First-principles data

| Crystal | Symmetry | System | Method | Remark | Result |
|---|---|---|---|---|---|
| ZnBi2Te4 | - | sheet | DFT (LDA) | - | harmonic mean of the directional hole effective masses 0.351 m0 |
| tetragonal Cu2CN2 | I4/mmm | - | DFT (PBEsol) | without LO-TO splitting | ω_max(Γ) 1973 cm-1 |